Formula, Space group, Method, Formation energy [eV per atom]
Y2Mn3RuSi4, C222, r2SCAN+rVV10, -0.76